{"compound": "BiAgSr", "space_group": "P6₃/mmc", "method": "r²SCAN+rVV10", "states at the Fermi level per eV per atom of its element (Sr 4d)": 0.008, "states at the Fermi level per eV per atom of its element (Ag 4d)": 0.002, "states at the Fermi level per eV per atom of its element (Bi 6s)": 0.001, "states at the Fermi level per eV per atom of its element (Bi 6p)": 0.013}
{"compound": "ErRhGa", "space_group": "Pnma", "method": "DFT-r2SCAN", "states at the Fermi level per eV per atom of its element (Er 5d)": 0.56, "states at the Fermi level per eV per atom of its element (Rh 4d)": 0.40, "states at the Fermi level per eV per atom of its element (Ga 4s)": 0.039, "states at the Fermi level per eV per atom of its element (Ga 4p)": 0.49}